First-principles data

F2O2PdRaSr (I4mm)
functional: r2SCAN
absorption cross section per unit volume of a small sphere in water from 400 to 700 nm: 6.5 μm²/μm³
absorption cross section per unit volume of a small sphere in water from 700 to 1350 nm: 5.2 μm²/μm³